SiO2(101) (α-cristobalite), 4.9 nm⁻² single silanols + 2.5 nm⁻² added HCl, one impact of a neutral 50 eV Ar atom, incident along the normal, aimed at a point 0.1 Å from the highest Si atom, on a line that passes 1.16 Å from H 0.5 Å above the top and 0.81 Å from O 0.1 Å below the top, slab at 0 K, at the moment of the greatest force on the projectile by RPBE on r2SCAN geometries (remark: not checked against measurements; one trajectory, not a mean) => system potential energy measured from that of the unperturbed target and the free projectile 12.47 eV
aqueous [Sr(C2H3O2)(OH)(H2O)6], distorted capped square antiprismatic, singlet, ligand bound by 2 carboxyl O; ligand, in any protonation state: acetate by B3LYP-D4/C-PCM with no outer waters => internuclear distance between the most positively charged H and the O bonded to it 0.970 Å, ZPE correction 539.6 kJ mol⁻¹, CN_Sr 9
a-HfO2 on a-InGaZn4O7, O atom (bonded to 3 Zn at 1.97 to 2.00 Å and 1 In at 2.27 Å; 4.6 Å from the defect's centre; 3.3 Å into the amorphous InGaZn4O7 from the interface) at an O vacancy with added N (charge +1; 0.2 Å into the amorphous HfO2 from the interface) in a stack by HSE06 hybrid DFT (remark: one small model of the interface) => IAO atomic charge of oxygen in the electronic ground state -1.25 e
gas-phase ligand exchange Rh(MeCp)(chd) + AlCl3 → Rh(chd)Cl + Al(MeCp)Cl2, chd: 1,3-cyclohexadiene by transition-state theory with Eckart tunneling on PW6B95-D3(BJ)//ωB97X-D3(BJ) (remark: not checked against measurements; in ωB97M-V at 300 °C it's limited by the products' separation, so only an upper bound; one step's saddle wasn't found in DFT; overstated, as the saddle lies below the reactants) => log₁₀ of the rate coefficient in cm³ molecule⁻¹ s⁻¹ at 100 °C in the high-pressure limit -25.9, log₁₀ of the rate coefficient in cm³ molecule⁻¹ s⁻¹ at 200 °C in the high-pressure limit -22.2, log₁₀ of the rate coefficient in cm³ molecule⁻¹ s⁻¹ at 300 °C in the high-pressure limit -19.8, log₁₀ of the rate coefficient in cm³ molecule⁻¹ s⁻¹ at 400 °C in the high-pressure limit -18.1
CH2 on the hfac-covered Ir(111) surface (1.9 hfac nm⁻²), 1.61 nm² cell, hfac: hexafluoroacetylacetonate by optB88-vdW//rev-vdW-DF2 (remark: the same calculation in rev-vdW-DF2 missed its lab check on clean surfaces; an adsorbed state may be short-lived; the clean surface's cell may differ in width) => weakening of adsorption relative to the clean surface (positive if weaker) -0.03 eV
hydroxylated rutile SnO2(110), with 4.7 terminal OH and 4.7 bridging OH per nm², ordered monolayer of the silanetriol C10H7F17O3Si (O-H* + R-Si(OH)3 → O-Si(OH)2R* + H2O, R = 1H,1H,2H,2H-perfluorodecyl), 2.33 molecules per nm², 1 per cell by rev-vdW-DF2 (remark: sensitive to the slab's thickness; the silanes aren't cross-linked) => number of gauche defects in the tails 0 per cell, mean count of surface attachment bonds 1 per molecule, Si(molecule)–O(surface) bond length 1.71 Å
the intermediate in the aqueous cleavage of the Si-O bond of Si(OH)3-OB(OH)2 (a cluster model of borosilicate glass) by F⁻ with NH4⁺, 3 further explicit waters, etchant at 1 mol/L, its parts already together, associative path; at this point: adduct by B3LYP-D4/C-PCM => Si-O bond distance (bond to the leaving group) 1.730 Å, new Si–F bond length 1.752 Å, angle between the newly formed bond and the leaving-group bond 178 deg
reaction 2 NiCp(NO)(g) + 3/2 [AlCl3]2(g) + 15/2 H2(g) → Ni2Al3(s) + 2 CpH(g) + N2(g) + 9 HCl(g) + 2 H2O(g) by r2SCAN+rVV10//rev-vdW-DF2 (remark: this method missed its lab check, putting depositions too far uphill) => reaction energy (electronic) 3.11 eV, Gibbs reaction energy at 200 °C, all gases at 1 bar each 1.05 eV, Gibbs reaction energy at 300 °C, all gases at 1 bar each 0.54 eV, Gibbs reaction energy at 400 °C, all gases at 1 bar each 0.04 eV
diamond cubic Si (space group #227), indium-cobalt pair (In_Si–Co_i), charge 0, spin 1, about C3v symmetry, nucleus: Si with 4 Si at 2.33 to 2.39 Å and 1 Co at 2.46 Å, 2.46 Å from the atom with the most spin, mean of 3 alike by r2SCAN on HSE06 geometries (remark: the isotropic part lacks core polarization) => ²⁹Si Fermi contact term -9.77 MHz, A_dip(²⁹Si) (A∥ = A_iso + 2A_dip) 1.17 MHz
RuSi (space group #221), under a constant hydrostatic pressure of 8 GPa, in tension along [111], other stresses relaxed, stress and strain counted from the hydrostatic state by r2SCAN meta-GGA => strain enthalpy at 1% tensile strain 0.9 meV/atom, strain enthalpy at 2.5% tensile strain 5.7 meV/atom, strain enthalpy at 5% tensile strain 22.3 meV/atom, strain enthalpy at 7.5% tensile strain 47.8 meV/atom
the reaction SiH2C(CH3)(NCH3)2* → SiHC(CH3)(NCH3)2* + H* on Ni/Si-terminated NiSi(010) (axes b < a < c) by r2SCAN+rVV10//rev-vdW-DF2 (remark: the same calculation in rev-vdW-DF2 missed its lab check) => activation energy from the adsorbed reactant 0.54 eV
GaAs (F-43m) with Sc replacing 3.12% of the Ga atoms (6.9×10²⁰ cm⁻³), periodic array of neutral dopants, at the undoped r2SCAN lattice, no spin-orbit coupling by r2SCAN meta-GGA (remark: not checked against measurements) => doped-to-undoped conduction band velocity ratio at the filling level for one electron per dopant, corrected for supercell band folding 0.87, conduction-band spectral weight after unfolding, at the energy one electron per impurity atom would reach 67 %, site-projected CB weight on Sc (at the filling level for 1 electron/dopant) 12 %, percentage contribution of the replaced atom to the undoped conduction band, at the level it would fill to if each dopant gave one electron 1.9 %